α-quartz SiO2 in P3221, Ga on Si's site next to interstitial H, charge 0, C1 symmetry, atom: the defect's H, with 1 O as neighbours by r2SCAN meta-GGA → largest eigenvalue of the on-site force-constant matrix (all other atoms held fixed) 43.4 eV/Å², intermediate principal value of the onsite force-constant tensor Φii (all other atoms clamped) 4.62 eV/Å², self-force constant along the softest principal axis with the rest of the lattice frozen 1.02 eV/Å², EZP(H) − EZP(D) in the harmonic approximation 89 meV